Simulation summary

* Ti2RuNi2Al5(101) slab [P4/mmm], 8.6-Å-thick slab: r2SCAN+rVV10 work function Φ 3.99 eV
* Hf2TiNi(110) slab [P4/mmm], 6.6-Å-thick slab: DFT (LDA) work function Φ 3.57 eV
* Hf3N(11-20) slab [R-3c], 11.0-Å-thick slab: hybrid DFT (HSE06) work function Φ 3.26 eV
* TaPt2Si3, thin (010)-oriented layer, with a thickness of about 9 Å, orientation given in the ordered crystal's own axes: mBEEF work function Φ 4.16 eV
* Y3RuNi2(101) slab [P4/mmm], 12.7-Å-thick slab: SOGGA work function Φ 3.27 eV
* VAu3(110) slab [P4/nmm], 8.8-Å-thick slab: DFT (r2SCAN) (remark: doubtful: the cell isn't fully relaxed) work function Φ 4.85 eV
* AuSn5Sb4 [I4/mmm], (100) surface, 8.5 Å film: optB88-vdW work function Φ 4.78 eV
* BaAu3Si(11-20) slab [R3m], 6.8-Å-thick slab: HSE03 (remark: doubtful: the cells may differ in a second way, such as a distortion that only some of them made, so their differences needn't come from the stated change) work function Φ 3.72 eV